Calculated properties

| compound | symmetry | theory | remark | excess enthalpy over a mechanical mixture of Amm2 Li2TaNbO6 and Amm2 Na2TaNbO6 [meV per atom] |
|---|---|---|---|---|
| ordered Na0.25Li0.75Ta0.5Nb0.5O3 | Cm | WC | doubtful: it includes the strain energy of another functional's geometry | 4.557 |